Task: estimate the r²SCAN+rVV10 result for La2AgBi (P4/mmm).
Answer: E_form -0.7 eV/atom

Q: What does r2SCAN give for LaY2Al6 (P6/mmm)?
A: The density of states at the Fermi energy is 0.45 per eV per atom.

Q: What does r2SCAN give for Cs2HAsO4·2H2O (P21/c)?
A: The DOS effective mass md* of the conduction band is 0.49 m_e, the effective density of states at the conduction band edge at room temperature is 8.7e+18 cm^-3, the energy of the next conduction band above the lowest one is 0.57 eV, the mh* is 40 m_e, the m*_DOS,h is 17 m_e and the hole effective density of states (Nv) at room temperature is 1.7e+21 cm^-3.

Task: estimate the r²SCAN+rVV10 result for CsRbCu2S2 (P21/m).
Answer: C11 37.6 GPa, C12 15.2 GPa, C13 16.3 GPa, C22 47.2 GPa, C23 12.0 GPa and C33 24.0 GPa